Crystal	Space group	Case	Functional	Remark	Result
BeAlCo2	Fm-3m	-	PW91	doubtful	mean density of states in a window of roughly ±0.4 eV centred on E_F 0.519 states/eV per atom
LaCu2Si2	I4/mmm	Co_Cu, 1 in 10	PBE	-	unit cell dimension a 4.162 Å; lattice parameter c 9.884 Å; mean dopant-site bond length (CN = 4) 2.334 Å; change in cell volume per atom -0.628 %
CoPtGe2	Pmn21	(100) surface plane, 7.2 Å film	revPBE	-	work function Φ 4.5 eV
MnZnSe2	P3m1	-	LDA	-	largest single-site spin moment (m_max) 4.716 Bohr magnetons